Simulation summary

Formula  Symmetry  Case  Theory  Remark  Result
ordered Hf₀.₅Zr₀.₅Ni₂  F4̄3m  neutral Ni-on-Zr antisite defect (Ni_Zr), 24-atom cell, from the pure elements  GGA-PBEsol  -  formation energy E_f -0.17 eV
Ti6C5O  C2/m  (010) surface, 4.5 Å film  GGA-PBEsol  -  DOS within ~0.2 eV of EF 0.493 states/eV per atom
(112̄0) CaAl2Si2-type BaMg₂As₂ surface  -  11.2 Å film  DFT-LDA  -  IP 3.84 eV
lanthanum(III) iodide (LaI₃)  Cmcm  two-dimensional crystal, 3 layers  r²SCAN+D3(BJ)  -  mean NN distance 3.248 angstrom; thickness d from the bottommost to the topmost atom 18.94 angstrom; mean interlayer spacing ⟨d⟩ 7.063 angstrom
Ru₇CoAl₈  Cmmm  neutral Co-on-Al antisite defect (Co_Al) (next to 8 Ru), 32-atom cell, from the pure elements  r²SCAN+rVV10  -  formation energy E_f 1.85 eV
CdHgS2  R-3m  In substituting for Hg, 1 in 7  r²SCAN  -  lattice parameter along the a axis 4.095 angstrom; cell parameter along the c axis 21.98 angstrom; average distance from the impurity site to the 2 nearest atoms 2.419 angstrom; volumetric strain based on volume per atom 0.279 %
TiMoB₄  P6/mmm  neutral B vacancy (V_B), 24-atom cell  r²SCAN  -  avg. 1NN radial relaxation around the defect (+ outward, − inward) -0.016 angstrom; maximum host-atom displacement 0.077 angstrom
Sc₂ZrS₃  P6₃/mmc  neutral Zr vacancy (V_Zr), 36-atom cell, from the pure elements  optPBE-vdW  doubtful: it includes the strain energy of another functional's geometry  formation energy E_f 0.87 eV
lutetium orthoaluminate (LuAlO₃)  Imma  Cd substitutional on Al (Cd_Al), 1 in 8  GGA-PBEsol  -  energy of substitution 8.37 eV
Ba₂Ag₄Bi₃Sb  C222  Mn substitutional on Bi (Mn_Bi) (5-fold site), 1 in 9  GGA-PBEsol  -  DOS within ~0.4 eV of EF 0.357 states/eV per atom; spin polarization around the Fermi energy -8.79 %; total spin magnetic moment of the cell 4.733 μ_B; maximum local spin moment 4.182 μ_B
(112̄0) CsZnAs surface  P6̄m2  8.4 Å film  r²SCAN+SOC  -  E_vac − E_CBM 1.83 eV
In₂SSe₂  C2/m  -  rVV10  -  calculated energy band gap 0.66 eV
(010) LaSeO₃F surface  P2₁/m  11.1 Å film  r²SCAN  doubtful: the cells may differ in a second way, such as a distortion that only some of them made, so their differences needn't come from the stated change  surface energy σ 0.42 J/m²
Pd₂CoNiGe₂  P4̄m2  -  SevenNet-l3i5 (machine-learned potential)  -  volume per atom 13.9 Å^3/atom
HfTi₂Se₆  P3̄1m  two-dimensional crystal, 2 layers  r²SCAN+D3(BJ)  -  IP 5.46 eV
CaPtIn₅  P4/mmm  Ag substitutional on In (Ag_In) (11-fold site), 1 in 20  r²SCAN+SOC  -  DOS within ~0.4 eV of EF 0.313 states/eV per atom
CdSn₃O₄  P2₁/m  neutral Cd-on-Sn antisite defect (Cd_Sn) (site 2 of 3), 32-atom cell  r²SCAN+rVV10  -  avg. 1NN radial relaxation around the defect (+ outward, − inward) 0.167 angstrom; maximum host-atom displacement 0.455 angstrom
(112̄0) ordered Sn₀.₂₅Ge₀.₇₅S₀.₅Se₀.₅ surface  R3m  5.9 Å film  HSE  -  calculated direct band gap 1.088 eV
CdHg4SSe4  Imm2  neutral Se vacancy (site 3 of 4), 30-atom cell, from the pure elements  GGA-PBEsol  -  formation energy E_f 1.95 eV
Nb2WCo9  R3m  neutral Nb vacancy (site 2 of 2), 36-atom cell  r²SCAN  -  DOS within ~0.4 eV of EF 0.687 states/eV per atom; spin polarization around the Fermi energy -52.56 %; total spin magnetic moment of the cell 21.37 μ_B; maximum local spin moment 1.483 μ_B
Hf2SSe3  P3m1  Bi substituting for Hf (next to 6 Se), 1 in 8  r²SCAN+D3(BJ)  -  lattice parameter along the a axis 3.756 angstrom; cell parameter along the c axis 12.24 angstrom; average distance from the impurity site to the 6 nearest atoms 2.813 angstrom; volumetric strain based on volume per atom 2.313 %
PdPtGe  P4/nmm  neutral interstitial He atom (Heᵢ), 24-atom cell, from the pure elements  r²SCAN  -  formation energy E_f 1.99 eV
Y₂BiO₂  I4/mmm  Zr substitutional on Bi (Zr_Bi), 1 in 5  HSE  -  DOS within ~0.4 eV of EF 0.061 states/eV per atom
ordered MoSSe₀.₅Te₀.₅  Pm  two-dimensional crystal, 1 layer  MACE-MPA-0+D3(BJ) (machine-learned potential)  -  E_f -0.60 eV atom⁻¹